DFT results

| Formula | Space group | System | Functional | Result |
|---|---|---|---|---|
| CrB-type NiB(001) surface | - | thickness t = 5.9 Å | DFT (PBEsol) | mean nearest-neighbour (NN) spacing 1.922 angstrom; separation of the film's two opposite outermost atomic planes 4.362 angstrom; minimum distance between any two atoms 1.787 angstrom |
| NiAs-type MoN(10-10) surface | - | thickness t = 7.5 Å | DFT (PBEsol) | mean nearest-neighbour (NN) spacing 2.106 angstrom; separation of the film's two opposite outermost atomic planes 6.287 angstrom; minimum distance between any two atoms 2.086 angstrom |
| PtAl | - | (001) film, approximately 10 Å thick, with Si on the outermost Al sites | DFT (PBE) | mean nearest-neighbour (NN) spacing 2.535 angstrom; geometric thickness (center to center of the outermost atoms) 7.989 angstrom; minimum distance d<sub>min</sub> from a substitution site to any atom in the rest of the slab 2.508 angstrom |
| D022-TiGa<sub>3</sub>(100) surface | - | thickness t = 5.6 Å | DFT (PBEsol) | mean nearest-neighbour (NN) spacing 2.675 angstrom; separation of the film's two opposite outermost atomic planes 3.895 angstrom; minimum distance between any two atoms 2.633 angstrom |
| Cr<sub>2</sub>I<sub>3</sub>Br<sub>3</sub> | - | sheet | r2SCAN meta-GGA | mean nearest-neighbour (NN) spacing 2.604 angstrom; geometric thickness (center to center of the outermost atoms) 2.997 angstrom; cell parameter a 6.713 angstrom; avg. distance from I to its 2 NNs 2.718 angstrom |
| NaZnSb | - | (100) film, approximately 9 Å thick, with Hg on the outermost Zn sites | DFT (PBE) | mean nearest-neighbour (NN) spacing 2.941 angstrom; geometric thickness (center to center of the outermost atoms) 6.865 angstrom; minimum distance d<sub>min</sub> from a substitution site to any atom in the rest of the slab 2.776 angstrom |
| trigonal CdZn<sub>3</sub>O<sub>4</sub>(11-20) surface | P3m1, trigonal | thickness t = 4.9 Å | DFT (PBEsol) | mean nearest-neighbour (NN) spacing 1.922 angstrom; separation of the film's two opposite outermost atomic planes 3.693 angstrom; minimum distance between any two atoms 1.855 angstrom |
| monoclinic CuGaAsCl(010) surface | Cc, monoclinic | thickness t = 7.9 Å | DFT (PBE) | mean nearest-neighbour (NN) spacing 2.311 angstrom; separation of the film's two opposite outermost atomic planes 6.798 angstrom; minimum distance between any two atoms 2.213 angstrom |
| orthorhombic HfIrSi<sub>2</sub>(110) surface | Pmn2<sub>1</sub>, orthorhombic | thickness t = 9.9 Å | DFT (PBE) | mean nearest-neighbour (NN) spacing 2.490 angstrom; separation of the film's two opposite outermost atomic planes 9.632 angstrom; minimum distance between any two atoms 2.291 angstrom |
| B33 ZrNi(010) surface | - | thickness t = 9.9 Å | DFT (PBEsol) | mean nearest-neighbour (NN) spacing 2.602 angstrom; separation of the film's two opposite outermost atomic planes 7.556 angstrom; minimum distance between any two atoms 2.561 angstrom |
| face-centered cubic Rh(001) surface | - | thickness t = 17.2 Å | DFT (PBE) | mean nearest-neighbour (NN) spacing 2.681 angstrom; separation of the film's two opposite outermost atomic planes 15.18 angstrom; minimum distance between any two atoms 2.650 angstrom |
| tetragonal LaAuSb<sub>2</sub>(100) surface | P4/nmm, tetragonal | thickness t = 8.8 Å | DFT-LDA | mean nearest-neighbour (NN) spacing 2.866 angstrom; separation of the film's two opposite outermost atomic planes 7.337 angstrom; minimum distance between any two atoms 2.658 angstrom |